## CoSb2O6 (space group P-31m), (10-11) surface, 9.4 Å film
HLE16 results
remark: not the ground state
maximum atom-resolved spin moment: 2.655 Bohr magnetons

## HfVBr₆ (space group P-31m)
LDA results
remark: doubtful: the moment doesn't fit the electron count, so bands are partly filled on this k-mesh
maximum atom-resolved spin moment: 2.312 Bohr magnetons

## HoOF (space group R-3m), (0001)-oriented surface, film 6.3 angstroms in thickness
HSE results
maximum atom-resolved spin moment: 3.954 Bohr magnetons

## CaF₂ (space group Fm-3m), tungsten substitutional on calcium, substituted fraction x = 1/8
HSE results
remark: doubtful: two programs disagree under PBEsol
maximum atom-resolved spin moment: 2.376 Bohr magnetons

## Ag₂Cr₂TiSe₆ (space group P-31m), (10-10)-oriented surface, film 10.8 angstroms in thickness
HSEsol results
maximum atom-resolved spin moment: 3.164 Bohr magnetons

## triclinic CuWO₄, (100)-oriented surface, film 4.6 angstroms in thickness
GGA-PBEsol results
remark: not the ground state; doubtful: differences from other cells or methods may come from unequal k-meshes, smearings or other settings
maximum atom-resolved spin moment: 0.267 Bohr magnetons

## ScHfCoZn (space group P4mm)
rev-vdW-DF2 results
remark: doubtful
maximum atom-resolved spin moment: 0.338 Bohr magnetons

## KRuO3 (space group P21/c)
r²SCAN+D3(BJ)-ATM results
maximum atom-resolved spin moment: 0.484 Bohr magnetons

## VOF (space group Pnma)
MS1 results
maximum atom-resolved spin moment: 1.908 Bohr magnetons

## trirutile Cr₂TeO₆, (001)-oriented surface, film 9.1 angstroms in thickness
r²SCAN results
maximum atom-resolved spin moment: 2.549 Bohr magnetons

## Rb₂CrCl₄ (space group I4/mmm), (100)-oriented surface, film 12.4 angstroms in thickness
HSE12s results
maximum atom-resolved spin moment: 3.671 Bohr magnetons

## La₂NiGaO₆ (space group C2/m), neutral oxygen vacancy (site 2 of 2), periodic cell with 40 atoms
r²SCAN results
maximum atom-resolved spin moment: 1.585 Bohr magnetons